First-principles data

4H-SiC (P63mc), Os on Si's site, 4H polytype, charge -1, spin 1/2, on the hexagonal site of Si, about Cs symmetry, nucleus: C with 3 Si at 1.83 to 1.84 Å and 1 Os at 2.06 Å, 2.06 Å from the atom with the most spin by DD-PBE0 on HSE06 geometries -> A_iso(¹³C) 5.34 MHz, ¹³C anisotropic hyperfine parameter b (A∥ = a + 2b) 4.93 MHz, site spin magnetisation (Voronoi-cell integration) 0.060 electrons
C (Fd-3m), Be on C's site next to O on C's site, charge +1, spin 1/2, about Cs symmetry, nucleus: C with 3 C at 1.50 to 1.51 Å and 1 Be at 1.75 Å, with the most spin by PBEsol on HSE06 geometries -> A_iso(¹³C) 40.0 MHz, ¹³C anisotropic hyperfine parameter b (A∥ = a + 2b) 27.4 MHz, site spin magnetisation (Voronoi-cell integration) 0.223 electrons